First-principles data

We ran GGA-PBEsol on randomly placed Cl atoms on Si sites in NiSi in Pnma, orthorhombic (3.1 defects per 100 lattice sites, i.e. 6% of the Si sublattice) and found that its minimum Cl–Cl nearest-neighbor distance is 2.95 Å, its minimum Cl–Si nearest-neighbor distance is 2.79 Å, its minimum Cl–Ni nearest-neighbor distance is 2.20 Å, its minimum Si–Si nearest-neighbor distance is 2.55 Å, its minimum Si–Ni nearest-neighbor distance is 2.21 Å and its minimum Ni–Ni nearest-neighbor distance is 2.50 Å.